Calculated properties

PBEsol on HSE06 geometries gives the Sb-Au pair (Sb_Si–Au_Si) in diamond cubic elemental silicon (charge 0, spin 1, about C3v symmetry, nucleus: Si with 4 Si at 2.35 to 2.37 Å, 3.83 Å from the atom with the most spin, mean of 6 alike) (remark: the ground state is unsure) a ∫(ρ↑ − ρ↓) dV over the atom's Voronoi cell of 0.042 electrons.